formula, space group, experiment, functional, remark, enthalpy of formation [eV atom⁻¹]
CdZnSeS, I212121, -, MACE-MPA-0 (machine-learned potential), -, -0.69
RePC, Pmm2, -, revTPSS, doubtful: it includes the strain energy of another functional's geometry, 0.75
Sr2IrO2S2, Imm2, -, DFT-PBE, -, -1.44
TaNiAl, Cmmm, -, MACE-MPA-0 (machine-learned potential), doubtful: it relaxed to a cell whose proportions differ from the given one's by over 8%, -0.26
zinc sulfide, P3m1, "ZnS (F-43m): formation enthalpy = -205.98 kJ/mol (298 K, more stable of two crystalline forms)", DFT-PBEsol, -, -0.83
Ga4As, P-43m, -, DFT-PBE, doubtful: it includes the strain energy of another functional's geometry, 0.14
HfTiSi2, P21/m, -, PBE+SOC, doubtful: it includes the strain energy of another functional's geometry, -0.77
MnFe2CoNi12, R-3m, -, PET-OMat-S (machine-learned potential), -, -0.07